Task: estimate the r²SCAN+rVV10 result for Ba-doped m-ZrO2 (P21/c), 9.38 cat% Ba, with 4.69% compensating O vacancies (zero pressure, one Zr29Ba3O61 SQS).
Answer: density 5.795 g/cm³ and effective polar phonon frequency 324 cm-1

Q: What does r²SCAN+rVV10 give for wurtzite AlN with Mg on 12.5% of the cation sites and Zr on 12.5% of the cation sites (stress-free, one quasi-random Al36Mg6Zr6N48 cell)?
A: The density is 3.612 g/cm³, the effective polar phonon frequency (perpendicular to c) is 618 cm-1 and the effective polar phonon frequency (along c) is 490 cm-1.

Task: estimate the r²SCAN+rVV10 result for monoclinic (P21/c) Hf0.5Zr0.5O2 with Ti on 6.25% of the cation sites (clamped to the polar phase's (001) plane at 0% biaxial strain, in its own lowest orientation, one quasi-random Hf15Zr15Ti2O64 cell).
Answer: density 7.862 g/cm³ and effective polar phonon frequency 341 cm-1

Q: What does r²SCAN+rVV10 give for wurtzite GaN with In on 41.7% of the cation sites (stress-free, one quasi-random Ga28In20N48 cell)?
A: The density is 6.591 g/cm³, the effective polar phonon frequency (perpendicular to c) is 508 cm-1 and the effective polar phonon frequency (along c) is 488 cm-1.

Task: estimate the r²SCAN+rVV10 result for Ce-substituted Pca2₁ Hf0.5Zr0.5O2, 6.25% of cation sites ((111) film, equibiaxial strain -2%, one SQS realization, cell contents Hf15Zr15Ce2O64).
Answer: density 8.349 g/cm³ and effective polar phonon frequency 313 cm-1

Task: estimate the rev-vdW-DF2 result for solid Sn(C8H15N2)2 (C8H15N2 has SMILES CC(C)(C)N=C1CCC[N-]1) (molecular crystal, space group P21/c, 4 formula units per primitive cell).
Answer: density 1.481 g/cm³ and lattice constant along the unique axis 18.808 Å

Q: What does r²SCAN+rVV10 give for polar Pca2₁ Hf0.5Zr0.5O2 with cation-site Ta and anion-site N fractions of 3.12% and 1.56% respectively (zero pressure, one Zr16Hf15TaO63N SQS)?
A: The density is 8.283 g/cm³ and the effective polar phonon frequency is 310 cm-1.

Q: What does r²SCAN+rVV10 give for wurtzite GaN with Zn on 25% of the cation sites and Nb on 12.5% of the cation sites (stress-free, one quasi-random Ga30Zn12Nb6N48 cell)?
A: The density is 6.017 g/cm³, the effective polar phonon frequency (perpendicular to c) is 511 cm-1 and the effective polar phonon frequency (along c) is 469 cm-1.

Q: What does rev-vdW-DF2 give for solid Rh(C15H27Si)(C6H10) (C15H27Si has SMILES Cc1c(C)c([Si](C)(C)C(C)(C)C)[c-](C)c1C, C6H10 has SMILES C=C(C)C(=C)C) (2 formula units per primitive cell of the P-1 molecular crystal)?
A: The density is 1.328 g/cm³.

Task: estimate the r²SCAN+rVV10 result for polar orthorhombic (Pca21) ZrO2 with Sr on 3.12% of the cation sites and compensating vacancies on 1.56% of the O sites ((111) film, equibiaxial strain +2%, one SQS realization, cell contents Zr31SrO63).
Answer: density 5.832 g/cm³ and effective polar phonon frequency 279 cm-1

Q: What does r²SCAN+rVV10 give for (La, Nb) co-doped monoclinic HfO2 (P21/c) with 6.25% La and 6.25% Nb on the cation sites (Hf28La2Nb2O64 SQS supercell, one configuration, matched to the polar phase's (001) plane at 0% biaxial strain, own lowest-energy orientation)?
A: The density is 9.718 g/cm³ and the effective polar phonon frequency is 330 cm-1.

Q: What does PBEsol give for a random distribution of Ti on the Hf sublattice of HfN (Fm-3m, No. 225) (c = 2.9/100 per lattice site, or 6% relative to Hf sites only)?
A: The density is 13.7 g/cm³ and the volume change from the perfect crystal with as many sites (uncertain by 0.5 points or more) is -0.8 %.